{"compound": "AlBN2", "space_group": "Cm", "system": "(010)-oriented surface, 5.3 Å film", "method": "PBE", "CBM depth below vacuum [eV]": 3.13}
{"compound": "rutile GeO2", "system": "(100)-oriented surface, 8.9 Å film", "method": "MACE-MPA-0 (machine-learned potential)", "specific surface energy [J/m2]": 0.90}
{"compound": "ordered Mg0.25Cd0.25Zn0.5O", "space_group": "Amm2", "method": "PBEsol", "mean interatomic distance between cadmium and its 4 nearest neighbouring atoms [angstrom]": 2.173}
{"compound": "ZnCdMgO3", "space_group": "Cm", "method": "SevenNet-0+D3(BJ) (machine-learned potential)", "ΔH_f [eV atom⁻¹]": -1.73}
{"compound": "Nb", "space_group": "Im-3m", "system": "Mn substituting for Nb, 6.25% Mn", "method": "LDA", "a [angstrom]": 3.216, "doped-site bond distance d_avg, averaged over the 8 nearest neighbours [angstrom]": 2.733, "relative change in mean atomic volume [%]": -2.742}
{"compound": "Hf3P2Se2S", "space_group": "Amm2", "method": "PBE", "ΔH_f [eV atom⁻¹]": -0.98}
{"compound": "half-Heusler PtYSb", "system": "(110)-oriented surface, 11.5 Å film", "method": "PBEsol", "vacuum work function [eV]": 3.67}
{"compound": "PtVSi", "space_group": "P63/mmc", "method": "MACE-MPA-0 (machine-learned potential)", "cell volume per atom [A^3/atom]": 13.6}